First-principles data

Crystal	Functional	Remark	0 K thermochemical threshold energy [eV]
AlOCl⁻ formation by electron attachment to gas-phase AlOCl2 with loss of a neutral chlorine atom	CCSD(T)//ωB97X-D3(BJ)	not checked against measurements	1.51